DFT results

| compound | symmetry | method | remark | heat of formation [eV per atom] |
|---|---|---|---|---|
| Ti3Ir2Pd | No. 123 | LDA | doubtful: it includes the strain energy of another functional's geometry | -0.8 |
| BaLaNi2P2 | P-3m1 | SevenNet-l3i5 (machine-learned potential) | - | -1.0 |